Simulation summary

Within scalar-relativistic r²SCAN, an isolated neutral He–Hf atom pair (lowest of the calculated electronic states) is found to have an energy of the second-lowest electron configuration found relative to the lowest at r = 0.1 Å of 0.62 eV, an energy of the second-lowest electron configuration found relative to the lowest at r = 0.125 Å of 0.53 eV, an energy of the second-lowest electron configuration found relative to the lowest at r = 0.15 Å of 0.35 eV, an energy of the second-lowest electron configuration found relative to the lowest at r = 0.25 Å of 0.17 eV, an energy of the second-lowest electron configuration found relative to the lowest at r = 0.3 Å of 0.33 eV and an energy of the second-lowest electron configuration found relative to the lowest at r = 0.35 Å of 0.58 eV.
Within scalar-relativistic r²SCAN, an isolated pair of neutral In and Sb atoms (lowest electronic state found) is found to have an energy of the second-lowest electron configuration found relative to the lowest at r = 0.35 Å of 0.25 eV, an energy of the second-lowest electron configuration found relative to the lowest at r = 0.4 Å of 0.16 eV, an energy of the second-lowest electron configuration found relative to the lowest at r = 0.45 Å of 0.56 eV, an energy of the second-lowest electron configuration found relative to the lowest at r = 0.7 Å of 0.01 eV, an energy of the second-lowest electron configuration found relative to the lowest at r = 0.8 Å of 0.27 eV and an energy of the second-lowest electron configuration found relative to the lowest at r = 0.9 Å of 0.32 eV.
Within scalar-relativistic r²SCAN, an isolated neutral Ag–Lu atom pair (lowest of the calculated electronic states) is found to have an energy of the second-lowest electron configuration found relative to the lowest at r = 0.9 Å of 0.87 eV, an energy of the second-lowest electron configuration found relative to the lowest at r = 1 Å of 0.95 eV, an energy of the second-lowest electron configuration found relative to the lowest at r = 1.1 Å of 0.73 eV, an energy of the second-lowest electron configuration found relative to the lowest at r = 1.2 Å of 0.48 eV, an energy of the second-lowest electron configuration found relative to the lowest at r = 1.3 Å of 0.22 eV and an energy of the second-lowest electron configuration found relative to the lowest at r = 1.4 Å of 0.03 eV.
Within scalar-relativistic r²SCAN, an isolated neutral Cd–Pt atom pair (lowest of the calculated electronic states) is found to have an energy of the second-lowest electron configuration found relative to the lowest at r = 2 Å of 0.84 eV, an energy of the second-lowest electron configuration found relative to the lowest at r = 2.2 Å of 0.42 eV and an energy of the second-lowest electron configuration found relative to the lowest at r = 2.4 Å of 0.11 eV.
Within scalar-relativistic r²SCAN, an isolated neutral Sc–Bi atom pair (lowest of the calculated electronic states) is found to have an energy of the second-lowest electron configuration found relative to the lowest at r = 1.2 Å of 0.81 eV, an energy of the second-lowest electron configuration found relative to the lowest at r = 1.3 Å of 0.18 eV, an energy of the second-lowest electron configuration found relative to the lowest at r = 1.4 Å of 0.51 eV, an energy of the second-lowest electron configuration found relative to the lowest at r = 1.5 Å of 0.53 eV, an energy of the second-lowest electron configuration found relative to the lowest at r = 1.6 Å of 0.19 eV and an energy of the second-lowest electron configuration found relative to the lowest at r = 1.8 Å of 0.08 eV.
an isolated neutral Mn–Co atom pair (lowest of the calculated electronic states) was studied in scalar-relativistic r²SCAN, where its energy of the second-lowest electron configuration found relative to the lowest at r = 0.25 Å equals 0.13 eV, its energy of the second-lowest electron configuration found relative to the lowest at r = 0.3 Å equals 0.17 eV, its energy of the second-lowest electron configuration found relative to the lowest at r = 0.35 Å equals 0.68 eV, its energy of the second-lowest electron configuration found relative to the lowest at r = 0.45 Å equals 1 eV, its energy of the second-lowest electron configuration found relative to the lowest at r = 0.5 Å equals 0.11 eV and its energy of the second-lowest electron configuration found relative to the lowest at r = 0.6 Å equals 0.02 eV.
Within scalar-relativistic r²SCAN, an isolated neutral Al–La atom pair (lowest of the calculated electronic states) is found to have an energy of the second-lowest electron configuration found relative to the lowest at r = 0.25 Å of 0.16 eV, an energy of the second-lowest electron configuration found relative to the lowest at r = 0.3 Å of 0.61 eV, an energy of the second-lowest electron configuration found relative to the lowest at r = 0.35 Å of 0.37 eV, an energy of the second-lowest electron configuration found relative to the lowest at r = 0.5 Å of 0.16 eV, an energy of the second-lowest electron configuration found relative to the lowest at r = 0.6 Å of 0.01 eV and an energy of the second-lowest electron configuration found relative to the lowest at r = 0.7 Å of 0.15 eV.
Within scalar-relativistic r²SCAN, an isolated neutral Ag–Sb atom pair (lowest of the calculated electronic states) is found to have an energy of the second-lowest electron configuration found relative to the lowest at r = 0.5 Å of 0.81 eV, an energy of the second-lowest electron configuration found relative to the lowest at r = 0.6 Å of 0.99 eV, an energy of the second-lowest electron configuration found relative to the lowest at r = 1.1 Å of 0.75 eV, an energy of the second-lowest electron configuration found relative to the lowest at r = 1.2 Å of 0.47 eV, an energy of the second-lowest electron configuration found relative to the lowest at r = 1.3 Å of 0.05 eV and an energy of the second-lowest electron configuration found relative to the lowest at r = 1.4 Å of 0.50 eV.
Within scalar-relativistic r²SCAN, an isolated neutral Sb–Pb atom pair (lowest of the calculated electronic states) is found to have an energy of the second-lowest electron configuration found relative to the lowest at r = 2.2 Å of 0.62 eV and an energy of the second-lowest electron configuration found relative to the lowest at r = 2.4 Å of 0.09 eV.
an isolated neutral P–In atom pair (lowest of the calculated electronic states) was studied in scalar-relativistic r²SCAN, where its energy of the second-lowest electron configuration found relative to the lowest at r = 2 Å equals 0.22 eV and its energy of the second-lowest electron configuration found relative to the lowest at r = 2.2 Å equals 0.60 eV.
an isolated neutral Tc–Ir atom pair (lowest of the calculated electronic states) was studied in scalar-relativistic r²SCAN, where its energy of the second-lowest electron configuration found relative to the lowest at r = 1.4 Å equals 0.86 eV, its energy of the second-lowest electron configuration found relative to the lowest at r = 1.5 Å equals 0.21 eV, its energy of the second-lowest electron configuration found relative to the lowest at r = 1.6 Å equals 0.21 eV, its energy of the second-lowest electron configuration found relative to the lowest at r = 1.8 Å equals 0.05 eV and its energy of the second-lowest electron configuration found relative to the lowest at r = 2 Å equals 0.24 eV.
Within scalar-relativistic r²SCAN, an isolated neutral He–Zn atom pair (lowest of the calculated electronic states) is found to have an energy of the second-lowest electron configuration found relative to the lowest at r = 0.05 Å of 0.57 eV, an energy of the second-lowest electron configuration found relative to the lowest at r = 0.07 Å of 0.56 eV, an energy of the second-lowest electron configuration found relative to the lowest at r = 0.1 Å of 0.50 eV, an energy of the second-lowest electron configuration found relative to the lowest at r = 0.125 Å of 0.51 eV, an energy of the second-lowest electron configuration found relative to the lowest at r = 0.15 Å of 0.58 eV and an energy of the second-lowest electron configuration found relative to the lowest at r = 0.2 Å of 0.58 eV.
Within scalar-relativistic r²SCAN, an isolated neutral He–Li atom pair (lowest of the calculated electronic states) is found to have an energy of the second-lowest electron configuration found relative to the lowest at r = 0.05 Å of 0.15 eV, an energy of the second-lowest electron configuration found relative to the lowest at r = 0.07 Å of 0.31 eV, an energy of the second-lowest electron configuration found relative to the lowest at r = 0.1 Å of 0.69 eV and an energy of the second-lowest electron configuration found relative to the lowest at r = 0.2 Å of 0.73 eV.
Within scalar-relativistic r²SCAN, an isolated neutral Cl–Y atom pair (lowest of the calculated electronic states) is found to have an energy of the second-lowest electron configuration found relative to the lowest at r = 1.1 Å of 0.14 eV, an energy of the second-lowest electron configuration found relative to the lowest at r = 1.2 Å of 0.16 eV, an energy of the second-lowest electron configuration found relative to the lowest at r = 1.3 Å of 0.17 eV, an energy of the second-lowest electron configuration found relative to the lowest at r = 1.4 Å of 0.35 eV, an energy of the second-lowest electron configuration found relative to the lowest at r = 1.5 Å of 0.52 eV and an energy of the second-lowest electron configuration found relative to the lowest at r = 1.6 Å of 0.57 eV.
an isolated neutral Nb–Re atom pair (lowest of the calculated electronic states) was studied in scalar-relativistic r²SCAN, where its energy of the second-lowest electron configuration found relative to the lowest at r = 1.5 Å equals 0.78 eV, its energy of the second-lowest electron configuration found relative to the lowest at r = 1.6 Å equals 0.98 eV and its energy of the second-lowest electron configuration found relative to the lowest at r = 2 Å equals 0.99 eV.
an isolated neutral N–O atom pair (lowest of the calculated electronic states) was studied in scalar-relativistic r²SCAN, where its energy of the second-lowest electron configuration found relative to the lowest at r = 0.3 Å equals 0.01 eV, its energy of the second-lowest electron configuration found relative to the lowest at r = 0.35 Å equals 0.41 eV, its energy of the second-lowest electron configuration found relative to the lowest at r = 0.4 Å equals 0.53 eV, its energy of the second-lowest electron configuration found relative to the lowest at r = 0.45 Å equals 0.55 eV, its energy of the second-lowest electron configuration found relative to the lowest at r = 0.5 Å equals 0.55 eV and its energy of the second-lowest electron configuration found relative to the lowest at r = 0.6 Å equals 0.55 eV.